Within DFT-PBEsol, Al randomly substituted for Mo in Mo2N (I41/amd) (c = 3.1/100 per lattice site, or 5% relative to Mo sites only) (remark: the perfect host distorts too; even the perfect host changes shape in PBEsol, so it may not keep this structure) is found to have a typical Al–Al NN distance of 4.19 Å, a typical nearest-neighbor distance from Al to N of 2.00 Å, a typical nearest-neighbor distance from Al to Mo of 2.75 Å, a typical N–N NN distance of 2.81 Å, a typical nearest-neighbor distance from N to Mo of 2.08 Å and a typical Mo–Mo NN distance of 2.73 Å.

Hf randomly substituted for Al in AlHf (Cmcm) (c = 6.2/100 per lattice site, or 12% relative to Al sites only) was studied in DFT-PBEsol, where its typical Al–Al NN distance equals 2.63 Å, its typical nearest-neighbor distance from Al to Hf equals 2.84 Å and its typical Hf–Hf NN distance equals 2.99 Å.

Within DFT-PBEsol, vacancies created by randomly removing Al atoms in AlMo3 (Pm-3n) (c = 3.1/100 per lattice site, or 12% relative to Al sites only) is found to have a typical Al–Al NN distance of 4.20 Å, a typical nearest-neighbor distance from Al to Mo of 2.72 Å and a typical Mo–Mo NN distance of 2.44 Å.

Within DFT-PBEsol, antisite disorder in PdAl (P213) (long-range order parameter 0.00, where 1 is ordered and 0 random) (remark: the lattice partly rebuilt itself on relaxing; a cell changed shape, which a film might not allow) is found to have a typical Al–Al NN distance of 2.75 Å, a typical nearest-neighbor distance from Al to Pd of 2.48 Å and a typical Pd–Pd NN distance of 2.77 Å.

Within DFT-PBEsol, antisite disorder in ScAl (Pm-3m) (long-range order parameter 0.75, where 1 is ordered and 0 random) is found to have a typical Al–Al NN distance of 2.83 Å, a typical nearest-neighbor distance from Al to Sc of 2.86 Å and a typical Sc–Sc NN distance of 3.06 Å.

Within DFT-PBEsol, Al randomly substituted for Ta in Ta (Im-3m) (c = 6.0/100 per lattice site) is found to have a typical Al–Al NN distance of 3.68 Å, a typical nearest-neighbor distance from Al to Ta of 2.82 Å and a typical Ta–Ta NN distance of 2.81 Å.